DFT results

Q: What does LAK on r2SCAN geometries give for an O atom (bonded to 3 In; 3.26 Å from the defect) at interstitial H (charge +1; as a hydroxyl; nearest metals In at 2.6 Å, In at 2.7 Å, In at 2.8 Å, In at 2.9 Å and Ga at 3.1 Å) in amorphous oxide with a metal composition of In:Ga:Zn = 4:2:3 (remark: such values missed their lab check; a learned potential made the glass)?
A: The quadrupole coupling C_Q of ¹⁷O is 5.20 MHz.

Q: What does r2SCAN+rVV10 give for lone niobium adatom on suspended monolayer 1H-WS$_2$ with one oxygen dopant replacing an S atom of the upper face (where it lands from below) (remark: this method missed its lab check)?
A: The height above the sheet's mid-plane is -3.02 Å.